DFT results

Formula	Symmetry	Method	Result
hexagonal Zr₃Co₂NiAl₃	P6̄2m	r2SCAN + spin-orbit coupling	magnetocrystalline anisotropy K -0.12 MJ/m³; magnetic anisotropy energy (MAE) -0.051 meV per magnetic atom
YCoSn	C2/m	r2SCAN + spin-orbit coupling	magnetocrystalline anisotropy K 0.32 MJ/m³; magnetic anisotropy energy (MAE) 0.12 meV per magnetic atom
orthorhombic CsMnGaF₆	Imma	r2SCAN + spin-orbit coupling	magnetocrystalline anisotropy K 0.011 MJ/m³; magnetic anisotropy energy (MAE) 0.010 meV per magnetic atom
NiVTe	P-3m1	r2SCAN + spin-orbit coupling	magnetocrystalline anisotropy K 0.027 MJ/m³; magnetic anisotropy energy (MAE) 0.0092 meV per magnetic atom
tetragonal MnGaGe	P4/nmm	r2SCAN + spin-orbit coupling	magnetocrystalline anisotropy K 0.18 MJ/m³; magnetic anisotropy energy (MAE) 0.055 meV per magnetic atom
monoclinic Sr₃CaRu₂O₉	P2₁/c	r2SCAN + spin-orbit coupling	magnetocrystalline anisotropy K 0.29 MJ/m³
rhombohedral Ba₃Fe(BO₃)₃	R3̄	r2SCAN + spin-orbit coupling	magnetocrystalline anisotropy K -0.0083 MJ/m³; magnetic anisotropy energy (MAE) -0.011 meV per magnetic atom
tetragonal Cu₃S₂	P4̄2₁m	r2SCAN + spin-orbit coupling	magnetocrystalline anisotropy K 0.21 MJ/m³; magnetic anisotropy energy (MAE) 0.034 meV per magnetic atom
ZnRu2O6	P42/mnm	r2SCAN + spin-orbit coupling	magnetocrystalline anisotropy K -2.60 MJ/m³; magnetic anisotropy energy (MAE) -0.77 meV per magnetic atom
tetragonal CrRu₄Ga₃	I4/mmm	r2SCAN + spin-orbit coupling	magnetocrystalline anisotropy K -1.10 MJ/m³; magnetic anisotropy energy (MAE) -0.74 meV per magnetic atom
monoclinic Sc₃FeAg	P2₁/m	r2SCAN + spin-orbit coupling	magnetocrystalline anisotropy K 0.10 MJ/m³; magnetic anisotropy energy (MAE) 0.066 meV per magnetic atom
TaVCo	Imma	r2SCAN + spin-orbit coupling	magnetocrystalline anisotropy K 2.52 MJ/m³; magnetic anisotropy energy (MAE) 0.65 meV per magnetic atom
orthorhombic CaMnB₄	Pbam	r2SCAN + spin-orbit coupling	magnetocrystalline anisotropy K 0.0094 MJ/m³; magnetic anisotropy energy (MAE) 0.0034 meV per magnetic atom
double perovskite Ba₂YOsO₆	-	r2SCAN + spin-orbit coupling	magnetocrystalline anisotropy K 1.95 MJ/m³; magnetic anisotropy energy (MAE) 1.8 meV per magnetic atom
orthorhombic Cr₁₃Mn₃	Amm2	r2SCAN + spin-orbit coupling	magnetocrystalline anisotropy K 0.039 MJ/m³
hexagonal VS (vanadium monosulfide)	P6̄m2	r2SCAN + spin-orbit coupling	magnetocrystalline anisotropy K 0.030 MJ/m³; magnetic anisotropy energy (MAE) 0.0050 meV per magnetic atom